[HSE06] TiAlO3 (space group Pnma): maximum local spin moment = 0.911 μB
[HISS] α-CuGaO2, Nb-on-Ga substitution, dopant: Nb, 14.3% (remark: doubtful: differences from other cells or methods may come from unequal k-meshes, smearings or other settings): maximum local spin moment = 1.181 μB
[LDA] Ga2MnWO8 (space group Cmmm): maximum local spin moment = 2.599 μB
[r2SCAN] Cs2TlRuF6 (space group Fm-3m): maximum local spin moment = 0.713 μB
[r²SCAN+rVV10] Cs2RuCl2Br4 (space group I4/mmm): maximum local spin moment = 1.476 μB
[HSE06] YVO3 (space group Pnma), (001) surface, 5.2 Å film: maximum local spin moment = 1.534 μB
[PBEsol] MnPd2O6 (space group P-31m): maximum local spin moment = 2.877 μB
[HSE06+D3(BJ)] VSe5 (space group Cmcm), 2D slab, 1L: maximum local spin moment = 1.391 μB